First-principles data

CdHgSTe (R3m, #160), (0001) plane strained biaxially by +1%
functional: Stillinger-Weber (force field)
remark: without LO-TO splitting
maximum zone-center phonon frequency (no LO-TO splitting): 323 cm⁻¹

TaFe2 (Fd-3m)
functional: DFT (PBEsol)
remark: without LO-TO splitting
maximum zone-center phonon frequency (no LO-TO splitting): 373 cm⁻¹

AlMoCo10 (R-3)
functional: SevenNet-l3i5 (machine-learned potential)
remark: without LO-TO splitting
maximum zone-center phonon frequency (no LO-TO splitting): 343 cm⁻¹

GeHfIrMn (F-43m, #216)
functional: MACE-MPA-0+D3(BJ) (machine-learned potential)
remark: without LO-TO splitting
maximum zone-center phonon frequency (no LO-TO splitting): 198 cm⁻¹

Fe6Mn5Ni (Immm, #71)
functional: MACE-MPA-0 (machine-learned potential)
remark: without LO-TO splitting
maximum zone-center phonon frequency (no LO-TO splitting): 223 cm⁻¹

Ba2NRuZn (P4/mmm, #123)
functional: HSE06 hybrid DFT
remark: without LO-TO splitting
maximum zone-center phonon frequency (no LO-TO splitting): 641 cm⁻¹

Cu8F6S (R-3, #148)
functional: PET-MAD-S 1.6+D3(BJ) (machine-learned potential)
remark: doubtful: it relaxed to a cell whose proportions differ from the given one's by over 8%; without LO-TO splitting
maximum zone-center phonon frequency (no LO-TO splitting): 454 cm⁻¹

Cd2HgMg3Se6 (P3m1, #156)
functional: PET-OMat-S (machine-learned potential)
remark: without LO-TO splitting
maximum zone-center phonon frequency (no LO-TO splitting): 291 cm⁻¹

Ba2Ca2CdZn (Amm2, #38)
functional: PET-OMat-S (machine-learned potential)
remark: without LO-TO splitting
maximum zone-center phonon frequency (no LO-TO splitting): 154 cm⁻¹

CdHg2S2Se (R3m, #160)
functional: r2SCAN meta-GGA
remark: without LO-TO splitting
maximum zone-center phonon frequency (no LO-TO splitting): 281 cm⁻¹

PbMg5Se4Te2 (P3m1)
functional: PET-OMat-S (machine-learned potential)
remark: without LO-TO splitting
maximum zone-center phonon frequency (no LO-TO splitting): 294 cm⁻¹

Ag12BiPSn2 (I4/mmm, #139)
functional: MACE-MPA-0 (machine-learned potential)
remark: without LO-TO splitting
maximum zone-center phonon frequency (no LO-TO splitting): 125 cm⁻¹

Ru7V (Fm-3m, #225)
functional: MACE-MPA-0 (machine-learned potential)
remark: without LO-TO splitting
maximum zone-center phonon frequency (no LO-TO splitting): 166 cm⁻¹

TiW4 (I4/m, #87)
functional: DFT (PBEsol)
remark: without LO-TO splitting
maximum zone-center phonon frequency (no LO-TO splitting): 296 cm⁻¹

Bi2Se3S (Cm)
functional: SevenNet-0+D3(BJ) (machine-learned potential)
remark: without LO-TO splitting
maximum zone-center phonon frequency (no LO-TO splitting): 240 cm⁻¹

AgAlPbS4 (C2, #5)
functional: PET-OMAD-S (machine-learned potential)
remark: without LO-TO splitting
maximum zone-center phonon frequency (no LO-TO splitting): 439 cm⁻¹